hexagonal ordered Ba0.75Ca0.25 (P-6m2, #187), (11-20) facet, 8.4 Å film by LDA (remark: doubtful: a label or description may not fit the structure that was computed) => DOS within ~0.2 eV of EF 1.631 states/eV per atom
CaRu6P4 (P-6m2) by GGA-PBEsol => DOS within ~0.4 eV of EF 0.581 states/eV per atom
orthorhombic B2Hf2In (Cmmm, #65) by r2SCAN+SOC => DOS within ~0.2 eV of EF 0.290 states/eV per atom
trigonal LaO6RuSb (P312, #149), Bi on the Ru site, 1 in 6 by r²SCAN => net spin magnetization integrated over the cell 11 μB, max. atomic spin moment ms 1.479 μB
orthorhombic AsBiSe (Pnma, #62), (110) facet, 3.5 Å film by r2SCAN+D3(BJ)-ATM+SOC => EA 4.8 eV
tetragonal AlCuTi4 (P4/mmm, #123), neutral antisite Al on the Cu sublattice, 24-atom cell, from the pure elements by LDA (remark: doubtful: it includes the strain energy of another functional's geometry) => defect formation enthalpy ΔHf -0.4 eV
orthorhombic AsMgPd2 (Cmcm, #63), (001) facet, 10.8 Å film by GGA-PBEsol => E_vac − EF 4.2 eV
monoclinic ordered HfS1.5Se0.5 (Pm, #6), 2D sheet, 2 layers by MGGAC (remark: doubtful) => EA 5.3 eV
cubic Cu4MgZr (F-43m, #216), neutral antisite Mg on the Zr sublattice, 24-atom cell by GAM => DOS within ~0.4 eV of EF 0.483 states/eV per atom
tetragonal AgPtSc (P4/nmm, #129), neutral vacancy on the Sc sublattice, 24-atom cell by HSE => DOS within ~0.4 eV of EF 0.391 states/eV per atom
tetragonal HfN2U (P4/mmm, #123) by GGA-PBEsol => crystallographic density Dx 14.63 g cm⁻³, mean NN distance 2.314 Å, mean bond length at the U site for 6-fold coordination 2.328 Å, mean bond length at the Hf site for 6-fold coordination 2.328 Å
monoclinic MnSi2Y2 (C2/m, #12), neutral antisite Si on the Mn sublattice, 30-atom cell by GGA-PBEsol => DOS within ~0.4 eV of EF 0.686 states/eV per atom, spin polarization near EF -5.99 %, net spin magnetization integrated over the cell 3.295 μB, max. atomic spin moment ms 2.494 μB
monoclinic BrCoTe (C2/m, #12), 2D sheet, 1 layer by LDA => VBM depth below vacuum 5.2 eV
Pt2Ni3Cu5 (P-6m2) by GGA-PBEsol => DOS within ~0.4 eV of EF 1.022 states/eV per atom
rhombohedral AsNaNiO4 (R-3, #148) by r2SCAN+rVV10 => max. atomic spin moment ms 1.689 μB
tetragonal Cs3H5Mg (I4/mcm, #140), Ag on the Mg site, 1 in 4 by GGA-PBEsol (remark: doubtful: the moment doesn't fit the electron count, so bands are partly filled on this k-mesh) => net spin magnetization integrated over the cell 0.890 μB, max. atomic spin moment ms 0.177 μB
rhombohedral CuRh3 (R-3m, #166), (11-20) facet, 5.3 Å film by GGA-PBEsol => DOS within ~0.2 eV of EF 1.890 states/eV per atom
Sr2RuH6 (Fm-3m) by HSE => formation energy -0.7 eV/atom
orthorhombic As5P (Aem2, #39), 2D sheet, 1 layer by rev-vdW-DF2 => formation energy 0.2 eV/atom
monoclinic NiP3W2 (C2/m, #12), (100) facet, 6.1 Å film by HSE (remark: doubtful: it includes the strain energy of another functional's geometry) => surface energy per unit area 2.6 J m-2
cubic NiV7 (Im-3m, #229), Cu on the Ni site, 1 in 4 by rev-vdW-DF2 => DOS within ~0.4 eV of EF 1.394 states/eV per atom
rhombohedral BiSc2Se (R-3m, #166), (10-10) facet, 3.4 Å film by r²SCAN => mean NN distance 2.706 Å, slab thickness between the outermost nuclei 5.368 Å, minimum nearest-neighbour distance 2.621 Å
orthorhombic Br4KPdRb (Pmmm, #47) by r²SCAN => a-axis lattice constant 4.408 Å, cell length b 7.437 Å, c-axis lattice parameter 7.656 Å
monoclinic ordered Sn0.5Si2Ge1.5C (Cm, #8), neutral antisite C on the Si sublattice (next to 1 C), 30-atom cell, from the pure elements by LDA (remark: doubtful: it includes the strain energy of another functional's geometry) => defect formation enthalpy ΔHf 2.3 eV
orthorhombic ordered CdS0.25Te0.75 (Pmn21, #31) by LDA => bulk modulus 49 GPa
monoclinic AlSr6Zn5 (P2/m, #10), Pb on the Al site, 1 in 4 by r²SCAN => a-axis lattice constant 5.494 Å, cell length b 7.890 Å, c-axis lattice parameter 8.696 Å, average bond length at the dopant site (14 nearest neighbors) 3.638 Å, volumetric strain based on volume per atom 0.609 %
rhombohedral C2N2TaZr3 (R-3m, #166), neutral vacancy on the Ta sublattice, 32-atom cell, from the pure elements by optB88-vdW (remark: doubtful: it includes the strain energy of another functional's geometry) => defect formation enthalpy ΔHf 5.9 eV
Ni3In7 (Im-3m), Pb substituting for In (4-fold site), 1 in 28 by optB88-vdW => DOS within ~0.4 eV of EF 0.285 states/eV per atom
tetragonal Al4ScW2 (I4/mmm, #139), Sn on the Al site, 1 in 16 by HSE => DOS within ~0.4 eV of EF 0.333 states/eV per atom
tetragonal AlNb3Ru4 (P4/mmm, #123), (110) facet, 10.8 Å film by GGA-PBEsol => E_vac − EF 4.5 eV
rhombohedral arsenic, 2D sheet, 2 layers by rVV10 => EA 4.3 eV
hexagonal ordered LaAs0.5Sb0.5 (P63/mmc, #194), neutral vacancy on the Sb sublattice, 32-atom cell by r²SCAN => DOS within ~0.4 eV of EF 0.375 states/eV per atom